First-principles data

Ca2Pt9Sr (C2/m, no. 12), substitutional magnesium impurity at the calcium site, 1 in every 6 substituted by DFT-r2SCAN → density of states within about 0.4 eV of the Fermi level 0.542 states/eV per atom
BaMg2Sb2 (C2/c, no. 15), substitutional selenium impurity at the antimony site, 1 in every 16 substituted by DFT-HSE06 (remark: doubtful: it includes the strain energy of another functional's geometry) → substitution energy -0.4 eV
Zr2Zn3 (Cmcm) by DFT-PBEsol → elastic Debye temperature 324.0 K
CaCs2S4Zn2 (C2/m, no. 12) by DFT-PBEsol → formation energy -1.3 eV/atom